Computed values

compound; symmetry; case; method; remark; binding energy of interstitial He to the vacancy (positive if they attract, without zero-point energy) [eV]; binding energy of interstitial He to the vacancy (positive if they attract, with zero-point energy) [eV]
Ta; Im-3m; He trapped at a vacancy, He next to 14 Ta; r2SCAN; not checked against measurements; 1.50; 1.54